{"formula": "Pt2Al3", "sg": "P-3m1", "case": "Fe substituting for Al (6-fold site), 1 in 18", "xc": "r²SCAN", "density of states within about 0.4 eV of the Fermi level [states/eV per atom]": 0.226, "spin polarisation near the Fermi level [%]": -12.31, "net spin moment of the cell [μB]": 3.641, "largest spin moment on one atom [μB]": 3.359}
{"formula": "tetragonal SnHgCs2Te4", "sg": "I-42m, No. 121", "case": "(100) surface, slab thickness = 13.5 Å", "xc": "HSE", "theoretical band gap [eV]": 1.82}
{"formula": "tetragonal Zr2HfNbSi4Bi4", "sg": "I4mm, No. 107", "xc": "MS0", "remark": "doubtful: it includes the strain energy of another functional's geometry", "energy of formation [eV per atom]": -0.30}
{"formula": "monoclinic TaTe2Br2", "sg": "C2/m, No. 12", "xc": "GGA-PBEsol", "bulk modulus [GPa]": 31}
{"formula": "orthorhombic LaPTe", "sg": "Pnma, No. 62", "case": "(010) surface, slab thickness = 10.1 Å", "xc": "DFT-LDA", "remark": "doubtful: it includes the strain energy of another functional's geometry", "surface energy [J/m²]": 0.95}
{"formula": "WMo4N5", "sg": "P-6m2", "xc": "optB86b-vdW", "density of states within about 0.4 eV of the Fermi level [states/eV per atom]": 0.574}
{"formula": "orthorhombic ordered Sr0.5Ca1.5Ge", "sg": "Pmc21, No. 26", "xc": "GGA-PBEsol", "bulk modulus [GPa]": 36}
{"formula": "Cu2FeSiSe4", "sg": "Fmm2", "case": "neutral Se vacancy (site 1 of 2), 32-atom cell", "xc": "vdW-DF2", "net spin moment of the cell [μB]": 0.000, "largest spin moment on one atom [μB]": 3.023}
{"formula": "tetragonal Co4Ir", "sg": "I4/m, No. 87", "xc": "r²SCAN", "net moment [μB per atom]": 1.72}
{"formula": "LiCl", "sg": "F-43m", "case": "neutral Cl vacancy, 54-atom cell, Cl-rich", "xc": "r²SCAN", "defect formation energy [eV]": 5.06}
{"formula": "orthorhombic Ag9Cu2Ti16", "sg": "Fmm2, No. 42", "case": "middle impurity pair", "xc": "MACE-MPA-0 (machine-learned potential)", "interaction energy of the pair (negative for attraction) [eV]": -0.118}
{"formula": "tetragonal In2ZrSc9", "sg": "P4/mmm, No. 123", "xc": "HSE", "elastic constant C33 [GPa]": 89.90, "elastic constant C44 [GPa]": 47.87, "Poisson's ratio (Hill average)": 0.272}
{"formula": "Nb2Ru2Au", "sg": "P4/mbm", "case": "Ni substituting for Au, 1 in 6", "xc": "r2SCAN+rVV10", "substitution energy [eV]": 0.94}
{"formula": "tetragonal U2O2Te", "sg": "I4/mmm, No. 139", "case": "(101) surface, slab thickness = 3.7 Å", "xc": "PBEsol+SOC", "remark": "doubtful", "density of states within about 0.2 eV of the Fermi level [states/eV per atom]": 1.671}
{"formula": "orthorhombic Bi3Hf4Sb5", "sg": "Fmm2, No. 42", "xc": "GGA-PBEsol", "energy of formation [eV per atom]": -0.29}
{"formula": "tetragonal AuPd6Pt", "sg": "P4/mmm, No. 123", "xc": "HSE", "density of states within about 0.4 eV of the Fermi level [states/eV per atom]": 1.105}
{"formula": "TaW2S4Se2", "sg": "Cm", "case": "sheet, 2 layers", "xc": "r2SCAN+D3(BJ)", "cleavage energy [J/m²]": 0.51}
{"formula": "monoclinic Mo2Ti4Ge5", "sg": "C2/c, No. 15", "xc": "BEEF-vdW", "density of states within about 0.4 eV of the Fermi level [states/eV per atom]": 0.643}
{"formula": "orthorhombic Cd2KF5", "sg": "Immm, No. 71", "case": "neutral Cd monovacancy (VCd), simulation box of 32 atoms", "xc": "GGA-PBEsol", "net spin moment of the cell [μB]": 2, "largest spin moment on one atom [μB]": 0.161}
{"formula": "Mn2Rh9Ni", "sg": "P4/mmm", "case": "Co substituting for Ni, 1 in 4", "xc": "N12", "remark": "doubtful", "density of states within about 0.4 eV of the Fermi level [states/eV per atom]": 1.391, "spin polarisation near the Fermi level [%]": 26.99, "net spin moment of the cell [μB]": 15.08, "largest spin moment on one atom [μB]": 2.834}
{"formula": "monoclinic Y4As2SbBi", "sg": "P2/m, No. 10", "xc": "HSE", "density of states within about 0.4 eV of the Fermi level [states/eV per atom]": 0.104}
{"formula": "monoclinic ordered GeSb2S0.5Te3.5", "sg": "Pm, No. 6", "case": "neutral Ge antisite on the Te site (GeTe) (site 6 of 7), simulation box of 28 atoms", "xc": "r2SCAN+rVV10", "mean outward shift of the defect site's first shell of neighbours [Å]": -0.170, "largest shift of a host atom [Å]": 0.459}
{"formula": "La6Rh10Pt2Ga3As9", "sg": "C2", "case": "close pair", "xc": "HSE", "remark": "doubtful: it includes the strain energy of another functional's geometry", "interaction energy of the pair (negative for attraction) [eV]": -0.408}
{"formula": "tetragonal Pt14CrMo", "sg": "P4/mmm, No. 123", "case": "neutral Cr antisite on the Pt site (CrPt) (site 3 of 5), simulation box of 32 atoms", "xc": "optB86b-vdW", "density of states within about 0.4 eV of the Fermi level [states/eV per atom]": 1.125, "spin polarisation near the Fermi level [%]": 20.96, "net spin moment of the cell [μB]": 6.41, "largest spin moment on one atom [μB]": 2.615}